Simulation summary

- hexagonal As2Cd3Cs2Se (P6/mmm): PBE frequency of the lowest Γ-point optical mode (negative values denote imaginary frequencies) -63.12 cm^-1